Calculated properties

At the PBEsol level, hexagonal Fe6Ge2B in No. 189 shows a transport EPC parameter in the minority spin channel of 0.46.